| crystal | functional | 589 nm birefringence | index of refraction n for 589 nm light | theoretical absorption onset relative to the band gap [eV] |
|---|---|---|---|---|
| Ruddlesden–Popper Ba$_3$Zr$_2$O$_7$ | an independent-particle absorption spectrum (r2SCAN, shifted to HSE06's gap) | 0.033 | 2.04 | 0.50 |